1. Ba2TlNbO6 (C2/m): revTPSS (remark: doubtful: it includes the strain energy of another functional's geometry) energy relative to the I4/m structure 0.10 meV/atom
2. Ti-Au compound TiAu$_4$ (C2/m): DFT-LDA (remark: doubtful: it includes the strain energy of another functional's geometry) energy relative to the I4/m structure 60.90 meV/atom